Simulation summary

Compound; Space group; Case; Method; Remark; Result
HZO (HfZrO4); P2_1; substitutional scandium on the zirconium site, an ordered alloy; DD-RSH-CAM; "less sure for a partly filled d or f shell; this method missed its lab check"; "(−/+) thermodynamic transition level above the valence band edge 1.73 eV; (−/+) thermodynamic transition level below the conduction band edge 4.99 eV"
Al8SbAs7; F-43m; palladium interstitial defect, an ordered alloy; HSE06; "a lower state may be missing; less sure for a partly filled d or f shell; this method missed its lab check"; "(0/+) thermodynamic transition level above the valence band edge 0.14 eV; (0/+) thermodynamic transition level below the conduction band edge 1.52 eV"
α-quartz SiO2; P3221; vacancy of Si next to interstitial H, in its lowest form at each charge; HSE06; "depends on the cell's size; not checked against measurements"; "(−/0) thermodynamic transition level above the valence band edge 3.63 eV; pressure coefficient of the (0/-1) transition level relative to the valence band maximum -237 meV/GPa; d[E_C − ε(0/-1)]/dP 342 meV/GPa"
ZrSiO4; I41/amd; C on O's site; DD-RSH-CAM; -; "(−/0) thermodynamic transition level above the valence band edge 4.51 eV; (−/0) thermodynamic transition level below the conduction band edge 3.49 eV; (2−/−) thermodynamic transition level above the valence band edge 5.44 eV; (2−/−) thermodynamic transition level below the conduction band edge 2.56 eV"
m-zirconia; -; substitutional yttrium on the zirconium site neighboring substitutional titanium on the zirconium site, in its lowest form at each charge; HSE06; "the pair may not be bound; not checked against measurements"; "(2−/−) thermodynamic transition level above the valence band edge 4.06 eV; pressure coefficient of the (-1/-2) transition level relative to the valence band maximum 16 meV/GPa; d[E_C − ε(-1/-2)]/dP -19 meV/GPa"
Re substituting for In in free-standing monolayer InSe; -; -; HSE06; such values missed their lab check; "(0/+) thermodynamic transition level above the valence band edge 0.79 eV; (0/+) thermodynamic transition level below the conduction band edge 1.48 eV; vacuum-referenced (+1/0) charge transition level -5.65 eV; (−/0) thermodynamic transition level above the valence band edge 2.01 eV; (−/0) thermodynamic transition level below the conduction band edge 0.26 eV; vacuum-referenced (0/-1) charge transition level -4.42 eV"
cubic boron arsenide; -; substitutional vanadium on the boron site, net spin 2 μB at charge 0 and 3 μB at charge -1, in a metastable form at charge -1; r2SCAN; "one charge would lose its carrier to a band; this method missed its lab check"; "(−/0) thermodynamic transition level above the valence band edge 1.45 eV; (−/0) thermodynamic transition level below the conduction band edge -0.08 eV"
gallium nitride (GaN); -; gallium vacancy neighboring substitutional magnesium on the gallium site, net spin 2 μB at charge 0 and 3 μB at charge -1, in a metastable form at charge 0; HSE06; "may be a broken-symmetry spin state; the spin is unsure"; "(−/0) thermodynamic transition level above the valence band edge 1.07 eV; (−/0) thermodynamic transition level below the conduction band edge 2.14 eV"